First-principles data

monoclinic NbTe2 [C2/m] by PBE+D3(BJ) → density of states at the Fermi energy 0.405 states/eV per atom
In₂TeS [#166], external pressure of 1 GPa by PBEsol → calculated Eg 0.00 eV